Q: What does ωB97M-V/SMD//B3LYP-D4 give for the aqueous cleavage of the Si-O bond of SiF3-OSi(CH3)3 (a cluster model of a silylated oxide or low-k film) by water (helped by H3PO4) (3 additional explicit H₂O, etchant at 1 mol L⁻¹, associative reaction path) (remark: this method missed its lab check)?
A: The electronic energy of adduct INT3 minus the sum of the electronic energies of the isolated reactants is -32.9 kJ mol⁻¹, the electronic energy ΔE of transition state 4 (Si–O bond rupture) referenced to the free reactants is -18.7 kJ mol⁻¹ and the electronic energy of the post-reactive complex measured from the reactants at infinite separation is -27.2 kJ mol⁻¹.

Task: estimate the ωB97M-V/SMD//B3LYP-D4 result for the nucleophilic cleavage by F⁻ of the Si–N bond in the Si(OH)3-NH2 cluster model of Si3N4 in aqueous media (1 further explicit water, etchant at 1 mol/L, associative path) (remark: this method missed its lab check; with so few waters the separated reactants lie too high, so the etchant seems too reactive).
Answer: electronic energy of adduct INT3 minus the sum of the electronic energies of the isolated reactants -59.6 kJ mol⁻¹, electronic energy ΔE of transition state 4 (Si–N bond rupture) referenced to the free reactants -50.9 kJ mol⁻¹ and electronic energy of the post-reactive complex measured from the reactants at infinite separation -88.6 kJ mol⁻¹

Q: What does ωB97M-V/SMD//B3LYP-D4 give for the aqueous cleavage of the Si-O bond of Si(OSiH3)2(NH2)-OSiH3 (a cluster model of silicon oxynitride) by H3PO4 (3 further explicit waters, etchant at 1 mol/L, associative path) (remark: this method missed its lab check)?
A: The electronic energy of adduct INT3 minus the sum of the electronic energies of the isolated reactants is -68.2 kJ mol⁻¹, the E_rel of intermediate 4 (adduct, electronic energy, zero at isolated reactants) is -72.3 kJ mol⁻¹, the electronic energy ΔE of transition state 4 (Si–O bond rupture) referenced to the free reactants is -47.8 kJ mol⁻¹ and the electronic energy of the post-reactive complex measured from the reactants at infinite separation is -86.1 kJ mol⁻¹.

Q: What does ωB97M-V/SMD//B3LYP-D4 give for the rupture of the Si–N linkage upon HF2⁻ attack on Si(NH2)(OH)2–NHSiH3 (a molecular model of silicon nitride) in aqueous media (3 additional explicit H₂O, etchant at 1 mol L⁻¹, associative reaction path) (remark: this method missed its lab check)?
A: The electronic energy of adduct INT3 minus the sum of the electronic energies of the isolated reactants is -70.1 kJ mol⁻¹, the electronic energy ΔE of transition state 4 (Si–N bond rupture) referenced to the free reactants is -57.7 kJ mol⁻¹ and the electronic energy of the post-reactive complex measured from the reactants at infinite separation is -131.9 kJ mol⁻¹.

Q: What does ωB97M-V/SMD//B3LYP-D4 give for the hydrolysis by H2O(l) of the Si–N linkage in hydrogen-rich nitride or polysilazane modeled as the SiH(NH2)2-NHSiH3 cluster (extra explicit H2O: 3, medium: pure water, mechanism: associative) (remark: this method missed its lab check)?
A: The electronic energy of adduct INT3 minus the sum of the electronic energies of the isolated reactants is -50.4 kJ mol⁻¹, the electronic energy ΔE of transition state 4 (Si–N bond rupture) referenced to the free reactants is -37.1 kJ mol⁻¹ and the electronic energy of the post-reactive complex measured from the reactants at infinite separation is -99.3 kJ mol⁻¹.

Task: estimate the ωB97M-V/SMD//B3LYP-D4 result for the Si-O bond-breaking step in wet etching of Sn silicate by aqueous HF2⁻ (cluster model Si(OH)3-OSn(OH)3) (3 additional explicit H₂O, etchant at 1 mol L⁻¹, associative reaction path) (remark: this method missed its lab check; includes the metal's uptake of water; the metal may hold too few waters; forms with a further bridge, which can be much lower, were left out).
Answer: electronic energy of adduct INT3 minus the sum of the electronic energies of the isolated reactants -120.5 kJ mol⁻¹, electronic energy of the fourth transition state relative to the separated reactants (Si-O breaks and H transfer) -102.3 kJ/mol and electronic energy of the post-reactive complex measured from the reactants at infinite separation -138.0 kJ mol⁻¹

Q: What does ωB97M-V/SMD//B3LYP-D4 give for the silicon nitride wet-etch step in which H2O cleaves the Si-N bond of the model cluster SiF3-NHSiH3 in aqueous solution (extra explicit H2O: 3, medium: pure water, mechanism: associative) (remark: this method missed its lab check)?
A: The electronic energy of adduct INT3 minus the sum of the electronic energies of the isolated reactants is -73.4 kJ mol⁻¹ and the electronic energy of the post-reactive complex measured from the reactants at infinite separation is -104.8 kJ mol⁻¹.

Task: estimate the ωB97M-V/SMD//B3LYP-D4 result for the rupture of the Si–N linkage upon OH⁻ attack on SiF3–NHSi(OH)3 (a molecular model of silicon nitride) in aqueous media (3 additional explicit H₂O, etchant at 1 mol L⁻¹, associative reaction path) (remark: this method missed its lab check).
Answer: electronic energy of adduct INT3 minus the sum of the electronic energies of the isolated reactants -180.2 kJ mol⁻¹, electronic energy ΔE of transition state 4 (Si–N bond rupture) referenced to the free reactants -164.0 kJ mol⁻¹ and electronic energy of the post-reactive complex measured from the reactants at infinite separation -200.6 kJ mol⁻¹

Q: What does ωB97M-V/SMD//B3LYP-D4 give for the Si–O bond-breaking reaction of water with Si(OH)2F-OSi(OH)3 (a cluster mimicking SiO2) promoted by H2PO4⁻(aq) (3 additional explicit H₂O, etchant at 1 mol L⁻¹, associative reaction path) (remark: this method missed its lab check)?
A: The electronic energy of adduct INT3 minus the sum of the electronic energies of the isolated reactants is -42.2 kJ mol⁻¹, the electronic energy ΔE of transition state 4 (Si–O bond rupture) referenced to the free reactants is -40.5 kJ mol⁻¹ and the electronic energy of the post-reactive complex measured from the reactants at infinite separation is -66.4 kJ mol⁻¹.

Task: estimate the ωB97M-V/SMD//B3LYP-D4 result for the aqueous cleavage of the Si-N bond of Si(SiH3)(NH2)2-NHSiH3 (a cluster model of silicon-rich nitride) by HF (3 further explicit waters, etchant at 1 mol/L, associative path) (remark: this method missed its lab check).
Answer: electronic energy of adduct INT3 minus the sum of the electronic energies of the isolated reactants -129.7 kJ mol⁻¹, ΔE_elec(separated reactants → TS4, H transfer) -90.3 kJ mol⁻¹, E_rel of intermediate 4 (adduct, electronic energy, zero at isolated reactants) -94.2 kJ mol⁻¹, electronic energy of the fifth transition state relative to the separated reactants (H transfer) -83.2 kJ/mol, electronic energy of the fifth intermediate (adduct) relative to the separated reactants -102.5 kJ mol⁻¹ and electronic energy of the sixth transition state relative to the separated reactants (Si-N breaks) -91.6 kJ/mol

Q: What does ωB97M-V/SMD//B3LYP-D4 give for the aqueous cleavage of the Si-O bond of Si(OSi(OH)3)2F-OSi(OH)3 (a cluster model of SiO2) by water (helped by H3PO4) (3 additional explicit H₂O, etchant at 1 mol L⁻¹, associative reaction path) (remark: this method missed its lab check)?
A: The electronic energy of adduct INT3 minus the sum of the electronic energies of the isolated reactants is -26.3 kJ mol⁻¹, the electronic energy ΔE of transition state 4 (Si–O bond rupture) referenced to the free reactants is -23.2 kJ mol⁻¹ and the electronic energy of the post-reactive complex measured from the reactants at infinite separation is -40.2 kJ mol⁻¹.

Q: What does ωB97M-V/SMD//B3LYP-D4 give for the Si–O bond-breaking reaction of water with SiF3-OSiH3 (a cluster mimicking SiO2) promoted by H2PO4⁻(aq) (3 additional explicit H₂O, etchant at 1 mol L⁻¹, associative reaction path) (remark: this method missed its lab check)?
A: The electronic energy of adduct INT3 minus the sum of the electronic energies of the isolated reactants is -36.0 kJ mol⁻¹, the electronic energy ΔE of transition state 4 (Si–O bond rupture) referenced to the free reactants is -20.9 kJ mol⁻¹ and the electronic energy of the post-reactive complex measured from the reactants at infinite separation is -55.7 kJ mol⁻¹.

Task: estimate the ωB97M-V/SMD//B3LYP-D4 result for the aqueous cleavage of the Si-N bond of SiH2(NH2)-NHSiH3 (a cluster model of hydrogen-rich nitride or polysilazane) by F⁻ (3 additional explicit H₂O, etchant at 1 mol L⁻¹, associative reaction path) (remark: this method missed its lab check).
Answer: electronic energy of adduct INT3 minus the sum of the electronic energies of the isolated reactants -57.8 kJ mol⁻¹, ΔE_elec(separated reactants → TS4, H transfer) -29.4 kJ mol⁻¹, E_rel of intermediate 4 (adduct, electronic energy, zero at isolated reactants) -40.2 kJ mol⁻¹, electronic energy of the fifth transition state (Si–N bond breaking) relative to the isolated reactants -31.5 kJ mol⁻¹ and electronic energy of the post-reactive complex measured from the reactants at infinite separation -71.4 kJ mol⁻¹

Q: What does ωB97M-V/SMD//B3LYP-D4 give for the reaction of H3O⁺(aq) with the SiO2 model cluster Si(OH)F2-OSi(OH)3 that hydrolyzes the Si–O bond (3 additional explicit H₂O, etchant at 1 mol L⁻¹, associative reaction path) (remark: this method missed its lab check; probably too high, as the hydronium must stay beside the bond)?
A: The electronic energy of adduct INT3 minus the sum of the electronic energies of the isolated reactants is -13.4 kJ mol⁻¹, the electronic energy ΔE of transition state 4 (Si–O bond rupture) referenced to the free reactants is -8.7 kJ mol⁻¹ and the electronic energy of the post-reactive complex measured from the reactants at infinite separation is -28.9 kJ mol⁻¹.

Q: What does ωB97M-V/SMD//B3LYP-D4 give for H3PO4-induced Si–N scission of Si(OSiH3)(NH2)2-NHSiH3 (SiON cluster model) in water (3 additional explicit H₂O, etchant at 1 mol L⁻¹, associative reaction path) (remark: this method missed its lab check)?
A: The electronic energy of adduct INT3 minus the sum of the electronic energies of the isolated reactants is -128.2 kJ mol⁻¹, the ΔE_elec(separated reactants → TS4, H transfer) is -104.2 kJ mol⁻¹, the E_rel of intermediate 4 (adduct, electronic energy, zero at isolated reactants) is -156.7 kJ mol⁻¹, the electronic energy of the fifth transition state (Si–N bond breaking) relative to the isolated reactants is -111.1 kJ mol⁻¹ and the electronic energy of the post-reactive complex measured from the reactants at infinite separation is -107.2 kJ mol⁻¹.

Task: estimate the ωB97M-V/SMD//B3LYP-D4 result for HF-assisted hydrolysis of the Si–O bond in the SiO2 cluster model SiF3-OSi(OH)3 in aqueous solution (3 additional explicit H₂O, etchant at 1 mol L⁻¹, associative reaction path) (remark: this method missed its lab check).
Answer: electronic energy of adduct INT3 minus the sum of the electronic energies of the isolated reactants -37.8 kJ mol⁻¹, electronic energy ΔE of transition state 4 (Si–O bond rupture) referenced to the free reactants -40.2 kJ mol⁻¹ and electronic energy of the post-reactive complex measured from the reactants at infinite separation -40.1 kJ mol⁻¹

Task: estimate the ωB97M-V/SMD//B3LYP-D4 result for the Si–N bond-breaking reaction between H3PO4 and Si(NH2)2F-NHSiH3 (silicon nitride in the cluster approximation) under aqueous conditions (6 additional explicit H₂O, etchant at 1 mol L⁻¹, associative reaction path) (remark: this method missed its lab check).
Answer: electronic energy of adduct INT3 minus the sum of the electronic energies of the isolated reactants -148.2 kJ mol⁻¹, ΔE_elec(separated reactants → TS4, H transfer) -136.5 kJ mol⁻¹, E_rel of intermediate 4 (adduct, electronic energy, zero at isolated reactants) -162.9 kJ mol⁻¹, electronic energy of the fifth transition state relative to the separated reactants (H transfer) -163.0 kJ/mol, electronic energy of the fifth intermediate (adduct) relative to the separated reactants -200.2 kJ mol⁻¹ and electronic energy of the sixth transition state relative to the separated reactants (Si-N breaks) -157.5 kJ/mol

Task: estimate the ωB97M-V/SMD//B3LYP-D4 result for the aqueous cleavage of the Si-N bond of SiF3-N(SiH3)2 (a cluster model of silicon nitride) by HF2⁻ with NH4⁺ (3 further explicit waters, etchant at 1 mol/L, its parts already together, associative path) (remark: this method missed its lab check).
Answer: electronic energy of adduct INT3 minus the sum of the electronic energies of the isolated reactants -140.7 kJ mol⁻¹, electronic energy ΔE of transition state 4 (Si–N bond rupture) referenced to the free reactants -114.2 kJ mol⁻¹ and electronic energy of the post-reactive complex measured from the reactants at infinite separation -147.2 kJ mol⁻¹

Q: What does ωB97M-V/SMD//B3LYP-D4 give for the aqueous cleavage of the Si-O bond of Si(OH)3-OSi(OH)3 (a cluster model of SiO2) by water (helped by NH4⁺) (3 additional explicit H₂O, etchant at 1 mol L⁻¹, associative reaction path) (remark: this method missed its lab check)?
A: The electronic energy of adduct INT3 minus the sum of the electronic energies of the isolated reactants is -8.0 kJ mol⁻¹, the electronic energy ΔE of transition state 4 (Si–O bond rupture) referenced to the free reactants is -7.7 kJ mol⁻¹ and the electronic energy of the post-reactive complex measured from the reactants at infinite separation is -50.7 kJ mol⁻¹.

Q: What does ωB97M-V/SMD//B3LYP-D4 give for the aqueous reaction of water with the GeO2 model cluster Ge(OH)F2-OGe(OH)3 that breaks the Ge–O bond (extra explicit H2O: 3, medium: pure water, mechanism: associative) (remark: this method missed its lab check)?
A: The electronic energy of adduct INT3 minus the sum of the electronic energies of the isolated reactants is -61.6 kJ mol⁻¹, the ΔE_elec(separated reactants → TS4, H transfer) is -48.7 kJ mol⁻¹, the E_rel of intermediate 4 (adduct, electronic energy, zero at isolated reactants) is -62.5 kJ mol⁻¹, the electronic energy of the fifth transition state (Ge–O bond breaking) relative to the isolated reactants is -60.3 kJ mol⁻¹ and the electronic energy of the post-reactive complex measured from the reactants at infinite separation is -75.4 kJ mol⁻¹.

Q: What does ωB97M-V/SMD//B3LYP-D4 give for the aqueous cleavage of the Si-O bond of SiF3-OSi(OH)2F (a cluster model of SiO2) by HF with H3O⁺ (3 further explicit waters, etchant at 1 mol/L, its parts already together, associative path) (remark: this method missed its lab check)?
A: The electronic energy of adduct INT3 minus the sum of the electronic energies of the isolated reactants is -63.8 kJ mol⁻¹, the electronic energy ΔE of transition state 4 (Si–O bond rupture) referenced to the free reactants is -53.2 kJ mol⁻¹ and the electronic energy of the post-reactive complex measured from the reactants at infinite separation is -54.8 kJ mol⁻¹.

Q: What does ωB97M-V/SMD//B3LYP-D4 give for the aqueous cleavage of the Si-N bond of Si(NH2)2F-NHSiH3 (a cluster model of silicon nitride) by F⁻ (4 further explicit waters, etchant at 1 mol/L, associative path) (remark: this method missed its lab check)?
A: The electronic energy of adduct INT3 minus the sum of the electronic energies of the isolated reactants is -67.5 kJ mol⁻¹, the ΔE_elec(separated reactants → TS4, H transfer) is -36.5 kJ mol⁻¹, the E_rel of intermediate 4 (adduct, electronic energy, zero at isolated reactants) is -50.1 kJ mol⁻¹, the electronic energy of the fifth transition state (Si–N bond breaking) relative to the isolated reactants is -36.6 kJ mol⁻¹ and the electronic energy of the post-reactive complex measured from the reactants at infinite separation is -103.9 kJ mol⁻¹.

Task: estimate the ωB97M-V/SMD//B3LYP-D4 result for water attack with Si–N bond rupture, facilitated by H3PO4 in aqueous solution, on Si(OH)-NH at a corner of the Si4(NH)6 cage (a silicon nitride cluster with H on all other corners) (3 additional explicit H₂O, etchant at 1 mol L⁻¹, associative reaction path) (remark: this method missed its lab check).
Answer: electronic energy of adduct INT3 minus the sum of the electronic energies of the isolated reactants -102.1 kJ mol⁻¹, electronic energy of the fourth transition state relative to the separated reactants (2 H transfers) -80.5 kJ/mol, E_rel of intermediate 4 (adduct, electronic energy, zero at isolated reactants) -102.6 kJ mol⁻¹, electronic energy of the fifth intermediate (adduct) relative to the separated reactants -95.6 kJ mol⁻¹, electronic energy of the sixth transition state relative to the separated reactants (Si-N breaks) -87.5 kJ/mol and electronic energy of the post-reactive complex measured from the reactants at infinite separation -180.3 kJ mol⁻¹

Q: What does ωB97M-V/SMD//B3LYP-D4 give for Ti–N bond scission in Ti(OH)3-NH2 (oxidized Ti nitride surface cluster) by aqueous H2O2 with retention of the O–O bond (1 M etchant, 3 more waters treated explicitly, bond from the metal to the incoming group forms first) (remark: this method missed its lab check; includes the metal's uptake of water; the metal may hold too few waters)?
A: The electronic energy of the third intermediate relative to the separated reactants (with the bond whole and a new group other than water on the metal) is -120.7 kJ/mol, the electronic energy ΔE of transition state 4 (Ti–N bond rupture) referenced to the free reactants is -53.0 kJ mol⁻¹ and the electronic energy of the post-reactive complex measured from the reactants at infinite separation is -105.1 kJ mol⁻¹.